Computed values

According to r2SCAN+rVV10, a single W adatom on Zn-substituted Ta(110) (Zn in 1/4 of the top layer) (remark: the added element's arrangement is assumed) has an energy change on exchange with a surface atom of -2.095 eV.
At the r2SCAN+rVV10 level, a Zn adatom on Cu(110) shows an energy change on exchange with a surface atom of 0.048 eV.